[HSE06] monoclinic ordered ZnSe₀.₇₅Te₀.₂₅ (No. 8): a-axis lattice constant = 15.24 Å, b-axis lattice constant = 4.109 Å, c = 7.106 Å, ρ = 5.282 g/cc, ⟨dNN⟩ = 2.493 Å, interaxial angle β in the conventional cell = 117.8 deg
[PBEsol] tetragonal MgTiZn (No. 129): cell volume per atom = 17.2 Å³ per atom